Calculated properties

DFT (r2SCAN) gives SrZnO2 (space group P3121) a Bader volume averaged over Sr sites of 17.6 Å^3, a Bader volume averaged over Zn sites of 11.2 Å^3 and a Bader volume averaged over O sites of 15.9 Å^3.

r²SCAN+rVV10 gives Li2BaPtCl8 (space group No. 2) an electron mass parallel to the c-axis of 0.37 m_0, an electron eff. mass (18° off the (100) normal) of 7.2 m_0 and an electron effective mass at 18° from the normal to the ac plane of 17 m_0.

r²SCAN shifted to the HSE06 gap predicts that GdGeSbO6 (space group No. 149) has an optical absorption edge at 1 μm⁻¹ (direct transitions only) of 5.77 eV, a computed optical absorption onset relative to Eg of 0.34 eV, an optical absorption edge at 10 μm⁻¹ (direct transitions only) of 6.25 eV, an α_dir(589 nm) of 0.00 per μm and a photovoltaic efficiency limit of a 0.5 μm film from direct optical transitions of 0.0 %.

r²SCAN+rVV10 gives Cs2ZrBi2 (space group No. 72) a hole effective mass along c of 0.14 m_0, a hole mass along the b-axis of 0.98 m_0 and a m*h,a of 2.8 m_0.

DFT (r2SCAN) predicts that SrPd2Al (space group No. 59) has a modulus of rigidity (G) of 24.3 GPa, a Young modulus of 64.2 GPa, a Poisson's ratio of 0.32, a density ρ of 6.15 g/cm3, a modulus of hydrostatic compression of 59.6 GPa and a universal anisotropy index A^U of 0.87.

DFT (r2SCAN) predicts that NbV2B (space group No. 63) has an Im ε_inter at ħω = 3 eV of 22 and an Im ε_inter at ħω = 5 eV of 13.

r²SCAN+U predicts that Cr4OF11 (space group No. 1) has a bulk modulus B0 of 51 GPa.

r²SCAN+rVV10 gives KNa2Ag2Br5 (space group No. 12) an E above hull of 26 meV atom⁻¹, a crystal binding energy relative to isolated atoms of 2.96 eV atom⁻¹ and a density ρ of 4.42 g/cm3.

DFT (r2SCAN) predicts that ScMgZn4 (space group No. 216) has an optical dielectric constant (real part, 633 nm) of -18 and an imaginary part of the dielectric function at 633 nm of 18.

DFT (r2SCAN) predicts that YbBeH4 (space group No. 15) has a formation energy of -0.45 eV atom⁻¹.

DFT (r2SCAN) predicts that Cu5AgAu2 (space group Pbam) has an optical dielectric constant (real part, 633 nm) of -10 and an imaginary part of the dielectric function at 633 nm of 7.3.

DFT (r2SCAN) gives Zr2RhAu6 (space group No. 12) a Bader volume averaged over Zr sites of 12.8 Å^3, a Bader volume averaged over Rh sites of 17.3 Å^3 and a Bader volume averaged over Au sites of 19.6 Å^3.